Computed values

| Crystal | System | Theory | Remark | Result |
|---|---|---|---|---|
| O vacancy with 2 neighboring O replaced by 2 N, near the a-Al2O3/a-InGaZn4O7 interface | depth in a-Al2O3 = 0.2 Å, relative to interface 1 | HSE | one site in one model; this method missed its lab check | Fermi contact coupling of 14N at the atom carrying the most spin, charge state +3 34.1 MHz |
| O-deficient site (V_O) with added N close to the a-SiO2/a-InGaZnO4 interface | depth in a-SiO2 = 0.3 Å, relative to interface 1 | HSE | one site in one model; this method missed its lab check | Fermi contact coupling of 14N at the atom carrying the most spin, charge state +3 36.2 MHz |
| O-deficient site (V_O) with added N close to the a-Al2O3/a-InGaZnO4 interface | depth in a-InGaZnO4 = 2.5 Å, relative to interface 2 | HSE | one site in one model; this method missed its lab check | Fermi contact coupling of 14N at the atom carrying the most spin, charge state 0 28.5 MHz |
| O-deficient site (V_O) with added N close to the a-HfO2/a-InGaZn4O7 interface | depth in a-InGaZn4O7 = 0.9 Å, relative to interface 2 | HSE | one site in one model; this method missed its lab check | Fermi contact coupling of 14N at the atom carrying the most spin, charge state +4 36.5 MHz |